DFT results

formula	system	theory	remark	decadic logarithm of the reverse reaction rate constant, k in s⁻¹, at 250 °C
W (110), bare	reaction [CH3S]* + Mo(CO)6 → [CH3S]Mo(CO)5* + CO at a full inhibitor layer of methanethiol (bound by MeSH → CH3S* + ½ H2; 8.1 per nm²), 1.48 nm² supercell, gas pressure 10 Pa	transition-state theory on optB88-vdW//r2SCAN+rVV10	not checked against measurements; a higher saddle may lie on the way; a product has no bond to the surface, and might desorb; from a constrained structure, not a true saddle; with estimated vibrations	-1.7